ZnO (space group P6_3mc) doped with 5.9×10²⁰ cm⁻³ of Br replacing 1.39% of the O atoms, neutral dopants in a periodic supercell, lattice constants fixed at the undoped r2SCAN values, 3m site symmetry / r²SCAN (remark: not checked against measurements) / average Br nearest-neighbor distance: 2.472 Å / distance from Br to its closest neighboring atom: 2.460 Å / longest first-neighbour distance around the bromine atom: 2.507 Å / displacement of the Br atom from its ideal lattice site: 0.06 Å / average first-nearest-neighbor (1NN) distance at the host site prior to substitution: 1.973 Å